Task: estimate the PBEsol (partly with r²SCAN force constants) + T-matrix and Boltzmann transport result for substitutional Rh on the C site in zinc-blende carborundum (defect charge +1, concentration 1e20 cm⁻³, carrier-phonon scattering not included) (remark: the same calculation in r2SCAN missed its lab check on dopants that give free carriers; the defect's scattering is probably a little low; may not be converged in the phonon mesh; from a small supercell, whose images affect the defect strongly).
Answer: phonon thermal conductivity k$_{ph}$ at 300 K for a Casimir length of 20 nm 29.1 W/(m·K), phonon thermal conductivity k$_{ph}$ at 300 K for a Casimir length of 100 nm 65.2 W/(m·K) and phonon thermal conductivity k$_{ph}$ at 300 K for a Casimir length of 1000 nm 112 W/(m·K)